ωB97M-V//ωB97X-D3(BJ) predicts that dissociative electron attachment to gas-phase SiF$_{3}$(NH$_{3}$) producing SiF$_{3}$⁻ and NH$_{3}$ (remark: not checked against measurements) has a thermochemical threshold E$_{th}$(0 K) of -2.08 eV.